{"formula": "Ga3AsSb2", "sg": "P3m1", "case": "neutral Ga interstitial, 24-atom cell", "xc": "PW91", "mean density of states in a window of roughly ±0.4 eV centred on E_F [states/eV per atom]": 0.124}
{"formula": "monoclinic BaNi2As2", "sg": "C2/m, #12", "xc": "PBE", "heat of formation [eV atom⁻¹]": -0.64}
{"formula": "monoclinic SnGeSi2O8", "sg": "C2, #5", "xc": "r2SCAN", "average volume per atom [Å³/atom]": 15.1}
{"formula": "GaSb", "case": "(110) surface plane, 6.6 Å thin film", "xc": "PBE", "surface energy σ [J/m2]": 0.47}